First-principles data

an antiparallel bilayer of HfS2 in AbC AcB stacking (under a vertical pressure of 1 GPa, sites lettered from the bottom, anions in capitals) was studied in rev-vdW-DF2 with spin-orbit coupling (remark: not checked against measurements), where its theoretical band gap equals 1.04 eV.
Within HSE06 on r2SCAN+rVV10 geometries, wurtzite Al0.75Sc0.25N with Zn on 6.25% of the cation sites and compensating vacancies on 2.08% of the N sites (stress-free, one quasi-random Al33Sc12Zn3N47 cell, lowest unconstrained path found for polarization reversal in 48 formula units) is found to have a theoretical band gap (at the transition state) of 2.35 eV.
Within HSE06 on r2SCAN+rVV10 geometries, gallium-doped AlN, rocksalt phase, doping level 8.33% of cation sites (stress-free, one quasi-random Al44Ga4N48 cell) (remark: this method missed its lab check) is found to have a theoretical band gap (counting any defect levels) of 5.31 eV.
Y-doped tetragonal (P42/nmc) Hf0.25Zr0.75O2 with Y on 12.5% of cation sites and compensating vacancies on 3.12% of O sites (stress-free, one quasi-random Zr21Hf7Y4O62 cell) was studied in LDA (remark: not checked against measurements), where its theoretical band gap (counting any defect levels) equals 3.94 eV.